Simulation summary

| Compound | Case | Theory | Remark | Bader charge of Ir (ground state) [e] | Bader charge of Ir (with the core hole, counting its charge) [e] |
|---|---|---|---|---|---|
| clean Ir(111) | surface Ir atom (bonded to 9 Ir, and to N and Si of the adsorbate; level with the adsorbate-free surface's top heavy atom) beside reacted trisilylamine (split into H3NSi3 (on Ir) and 6 × H (on Ir)), adsorbed at a surface density of 0.98 × 10¹⁴ per cm² | r2SCAN on r2SCAN+rVV10 geometries | other products may be lower | 0.00 | -0.15 |